| Crystal | Symmetry | System | Method | Vacuum work function [eV] |
|---|---|---|---|---|
| Sc2Te | Pnma | (100) surface | r2SCAN+rVV10 | 3.8 |